Computed values

| Compound | System | Theory | Remark | Result |
|---|---|---|---|---|
| freestanding (001)-oriented monoclinic Hf0.5Zr0.5O2 (P21/c) thin film with a thickness of 6 cation layers | Hf and Zr in alternate planes, with 2 HCl taken up on each face per 27 Å² cell | one-shot HSE06 on r2SCAN+rVV10 orbitals and geometries | this method missed its lab check; sensitive to the arrangement of H; the k-mesh can miss a band edge | bulk-referenced IP of the surface with the higher vacuum energy 9.79 eV; ionization energy from the bulk VBM at the surface with the lower vacuum level 9.62 eV |
| free-standing (100) slab of polar orthorhombic (Pca21) HfO2 with 2 cation layers | polar axis c, with 2 × (O replaced by 2 F) on each face per 25 Å² cell | r2SCAN+rVV10 | the same calculation in HSE06 missed its lab check; the k-mesh can miss a band edge | depth of the bulk valence band maximum below the average of the two surface vacuum levels 9.70 eV |
| a free-standing (011) film of 8 cation layers cut from polar orthorhombic (Pca21) ZrO2 | polar axis c, with 1 × (O replaced by 2 F) on each face per 38 Å² cell, faces named by its polarization as cut | r2SCAN+rVV10 | not checked against measurements; the film left that phase as it relaxed, and what it became depends on the search; the k-mesh can miss a band edge | ionization potential E_vac − E_VBM at the positively polarized surface 7.80 eV; ionization energy of the negative polar surface 7.91 eV; electron affinity (EA) on the face with positive polarisation charge 3.52 eV; E_vac − E_CBM at the negative polar face 3.63 eV; calculated band gap (counting any surface states) 4.28 eV |